DFT results

Within DFT-r2SCAN, interstitial Mn in HfN [Fm-3m] is found to have a q_Bader(Mn) of 0.25 e, a μ(Mn) of 0.0 Bohr magnetons, a defect relaxation volume of 17.1 Å^3, a shortest Mn-N interatomic distance of 1.94 Å and a shortest Mn-Hf interatomic distance of 2.07 Å. The Mn_Al defect in tetragonal TiAl3 [I4/mmm, tetragonal] (energetically preferred site among the inequivalent ones) was studied in DFT-r2SCAN, where its q_Bader(Mn) equals -0.50 e, its μ(Mn) equals 3.53 Bohr magnetons, its defect relaxation volume equals 0.3 Å^3, its shortest Mn-Al interatomic distance equals 2.68 Å and its shortest Mn-Ti interatomic distance equals 2.87 Å. a single Mn adatom on suspended graphene containing a H-passivated divacancy, one H on each of its 4 edge atoms (in its adsorbed configuration) was studied in r2SCAN+rVV10, where its QTAIM charge of Mn equals 0.65 e, its Hirshfeld atomic spin moment, Mn equals 5.45 Bohr magnetons, its spin moment of the whole cell (N↑ − N↓) equals 5 Bohr magnetons and its nearest-neighbour Mn–C distance equals 2.32 Å. Within DFT-r2SCAN, Mn on Ni's site at the antiphase boundary on (112) in cubic NiAl [Pm-3m, cubic] (fault vector 1/2[11-1]) is found to have a Bader charge of Mn at the site nearest the fault plane of -0.21 e, a nearest-neighbour distance of Mn at the site closest to the fault plane of 2.491 Å, a net atomic charge of Mn from Bader analysis, far from the fault of -0.78 e, a shortest interatomic distance to Mn at a site far from the fault of 2.543 Å and a relaxation volume far from the fault of 4.5 Å^3. Within DFT-r2SCAN, Mn on Al's site at the top of the slip by [001] on (110) in cubic RuAl [Pm-3m, cubic] (remark: this method probably overstates the magnetism) is found to have a Bader charge of Mn at the site nearest the fault plane of 0.64 e, a nearest-neighbour distance of Mn at the site closest to the fault plane of 2.46 Å, a net atomic charge of Mn from Bader analysis, far from the fault of 0.73 e and a shortest interatomic distance to Mn at a site far from the fault of 2.567 Å. Within DFT-r2SCAN, Mn_i migration in hexagonal TaSi2 [P6_222, hexagonal] is found to have a QTAIM (Bader) net atomic charge of Mn at the saddle point of -0.38 e, a Mn magnetic moment at the saddle point of 1.88 Bohr magnetons, a relaxation volume ΔV_rel at the transition state of 17.0 Å^3, a shortest Mn-Si interatomic distance at the saddle point of 2.10 Å and a shortest Mn-Ta interatomic distance at the saddle point of 2.41 Å. Within DFT-r2SCAN, Mn_i migration in cubic TaC [Fm-3m, cubic] is found to have a net atomic charge of Mn from Bader analysis, lowest-energy state of 0.53 e, a magnetic moment of Mn in the lowest-energy state of 1.49 Bohr magnetons, a relaxation volume Ω_rel of the lowest-energy state of 17.4 Å^3, a nearest manganese-carbon separation in the lowest-energy state of 1.93 Å and a nearest manganese-tantalum separation in the lowest-energy state of 2.30 Å. Mn on Ru's site at the coherent twin boundary on (10-12) in hexagonal Ru [P6_3/mmc, hexagonal] was studied in DFT-r2SCAN (remark: this method probably overstates the magnetism), where its q_Bader(Mn), tighter site in the fault plane equals 0.64 e, its dNN(Mn), tighter site in the fault plane equals 2.505 Å, its net atomic charge of Mn from Bader analysis, far from the fault equals 0.70 e, its shortest interatomic distance to Mn at a site far from the fault equals 2.643 Å and its relaxation volume far from the fault equals -0.3 Å^3. isolated Mn atom on a suspended pristine 1H-WS2 monolayer (in its adsorbed configuration) was studied in r2SCAN+rVV10, where its QTAIM charge of Mn equals 0.74 e, its Hirshfeld atomic spin moment, Mn equals 5.33 Bohr magnetons, its spin moment of the whole cell (N↑ − N↓) equals 5 Bohr magnetons, its nearest-neighbour Mn–S distance equals 2.52 Å and its nearest-neighbour Mn–W distance equals 3.22 Å. Interstitial Mn in ZrN [Fm-3m] was studied in DFT-r2SCAN, where its q_Bader(Mn) equals 0.35 e, its μ(Mn) equals 0.0 Bohr magnetons, its defect relaxation volume equals 16.1 Å^3, its shortest Mn-N interatomic distance equals 1.93 Å and its shortest Mn-Zr interatomic distance equals 2.04 Å. single Mn atom on freestanding h-BN monolayer with a 21.8° tilt grain boundary of pentagon-heptagon (5-7) pairs containing B-B bonds (adsorbed from above) was studied in r2SCAN+rVV10, where its QTAIM charge of Mn equals 0.51 e, its Hirshfeld atomic spin moment, Mn equals 5.29 Bohr magnetons, its spin moment of the whole cell (N↑ − N↓) equals 5 Bohr magnetons, its nearest-neighbour Mn–N distance equals 2.41 Å and its nearest-neighbour Mn–B distance equals 2.42 Å. Within r2SCAN (VASP), Mn on Ga's site at the intrinsic stacking fault on (111) in cubic GaAs [F-43m, cubic] (charge state -1) is found to have a Bader charge of Mn at the site nearest the fault plane of 0.9 e, a distance from Mn on the site closest to the fault plane to its nearest As neighbor of 2.495 Å, an off-center displacement of Mn at the site closest to the fault plane of 0.01 Å, a net atomic charge of Mn from Bader analysis, far from the fault of 0.9 e, a d_min(Mn–As) far from the fault of 2.488 Å and a Mn off-site displacement (far from the fault plane) of 0.00 Å. Mn on Cd's site at the I2 stacking fault on (0001) in hexagonal CdSe [P6_3mc, hexagonal] (charge state 0) was studied in DFT-r2SCAN, where its Bader charge of Mn at the site nearest the fault plane equals 1.14 e, its nearest-neighbour distance of Mn at the site closest to the fault plane equals 2.554 Å, its net atomic charge of Mn from Bader analysis, far from the fault equals 1.15 e, its shortest interatomic distance to Mn at a site far from the fault equals 2.555 Å and its relaxation volume far from the fault equals -7.6 Å^3. Interstitial Mn in TiC [Fm-3m] was studied in DFT-r2SCAN, where its q_Bader(Mn) equals 0.66 e, its μ(Mn) equals 1.77 Bohr magnetons, its defect relaxation volume equals 19.4 Å^3, its shortest Mn-C interatomic distance equals 1.86 Å and its shortest Mn-Ti interatomic distance equals 2.24 Å. single Mn atom on freestanding monolayer 1H-WSe2 with an O_Se substitutional defect in the upper face (adsorbed from above) was studied in r2SCAN+rVV10, where its QTAIM charge of Mn equals 0.67 e, its Hirshfeld atomic spin moment, Mn equals 5.13 Bohr magnetons, its spin moment of the whole cell (N↑ − N↓) equals 5 Bohr magnetons, its nearest-neighbour Mn–O distance equals 2.07 Å, its nearest-neighbour Mn–Se distance equals 2.83 Å and its nearest-neighbour Mn–W distance equals 3.18 Å. Within DFT-r2SCAN, Mn on Ga's site at the I2 stacking fault on (0001) in hexagonal GaN [P6_3mc, hexagonal] (charge state -1) is found to have a Bader charge of Mn at the site nearest the fault plane of 1.30 e, a nearest-neighbour distance of Mn at the site closest to the fault plane of 2.055 Å, a net atomic charge of Mn from Bader analysis, far from the fault of 1.31 e and a shortest interatomic distance to Mn at a site far from the fault of 2.064 Å.